According to PBE, MgO [Fm-3m] (-1.5% uniaxial strain along [110]) has an electron effective mass m* of 0.34 m₀. At the PW91 level, GaAlO3 [R3c, no. 161] ((0001)-plane biaxial strain: +1%) shows an electron effective mass m* of 0.34 m₀. At the PBEsol level, sodium tetrathiotantalate (Na3TaS4) [I-43m, no. 217] shows an electron effective mass m* of 1.23 m₀. According to SCAN, a two-dimensional crystal of ordered GaSe0.75S0.25 (+0.5% equibiaxial in-plane strain) has an electron effective mass m* of 0.23 m₀. In the lab, AgBr (Fm-3m) shows an electron mass of 0.29 m_e (weighted average over directions). At the GLLB-SC level, rock salt silver(I) bromide [Fm-3m, no. 225] shows an electron effective mass m* of 0.21 m₀. According to LDA, Sr2ZrPbO6 [C2/m, no. 12] has an electron effective mass m* of 0.38 m₀. According to r2SCAN, Ba2TiSnO6 [P4/mmm] (+1% biaxial strain in the (110) plane) has an electron effective mass m* of 0.39 m₀. According to PBE, Sr2Bi2O4BrCl [Amm2, no. 38] ((001)-plane biaxial strain: -2.25%) has an electron effective mass m* of 0.69 m₀. At the rev-vdW-DF2 level, ordered W0.75Mo0.25Se2 [Pmm2, no. 25] (remark: doubtful) shows an electron effective mass m* of 0.74 m₀. According to PBEsol+D3(BJ), 2H-PbI2 [P-3m1] (-3.6% biaxial strain in the (0001) plane) has an electron effective mass m* of 0.26 m₀. According to PBE, lead sesquioxide (Pb2O3) [P2_1/c, no. 14] (remark: doubtful) has an electron effective mass m* of 1.74 m₀. According to PBEsol, NaGaS2 [I4/mcm] has an electron effective mass m* of 0.43 m₀. At the PBE level, Li2Cu2NCl [Immm, no. 71] ((010) plane strained biaxially by +1.5%, remaining dimensions unchanged) (remark: doubtful) shows an electron effective mass m* of 0.66 m₀. According to r2SCAN, AgSrAs [P4_2/mmc, no. 131] has an electron effective mass m* of 0.18 m₀. Experiment gives Si3N4 (amorphous) an electron mass of 0.5 m_e (film, approximate value). At the LDA level, β-Si3N4 [P63/m] (-1% uniaxial strain along [0001]) (remark: doubtful) shows an electron effective mass m* of 0.50 m₀. According to rev-vdW-DF2, ordered W0.25Mo0.75Se2 [P-6m2, no. 187] has an electron effective mass m* of 0.56 m₀.